{"formula": "Cu", "sg": "Fm-3m", "case": "cleavage through a sheet of Si on Cu sites in the (111) plane, 4.52 Si per nm² or 1 per 4 primitive cells of the plane, neutral cell, cut between atomic planes 2.06 Å apart", "xc": "r²SCAN+rVV10 on r²SCAN geometries", "remark": "the same calculation in r2SCAN missed its lab check", "E_seg per Si atom (bulk → relaxed cleavage surface, negative values weaken cohesion) [eV]": -0.49, "relative change in relaxed W_sep vs. the pure crystal [%]": -9.6}